* Zr3Cu4Al2 in C2/m: r²SCAN unscreened free-carrier plasma energy ħω_p 3.00 eV, minimum unscreened plasma energy over polarizations 2.45 eV, energy of the lowest-lying plasmon 14.23 eV, localized surface plasmon resonance quality factor −ε$_1$/ε$_2$ at 633 nm 0.17, solar-weighted absorptance of an optically thick sample 43 %, fraction of daylight transmitted by a 10-nm-thick film 33 %
* Sb1 Zr2 in P$\bar{6}$2m, hexagonal: r²SCAN unscreened free-carrier plasma energy ħω_p 2.03 eV, minimum unscreened plasma energy over polarizations 1.90 eV, energy of the lowest-lying plasmon 16.97 eV, localized surface plasmon resonance quality factor −ε$_1$/ε$_2$ at 633 nm 0.43, solar-weighted absorptance of an optically thick sample 44 %, fraction of daylight transmitted by a 10-nm-thick film 33 %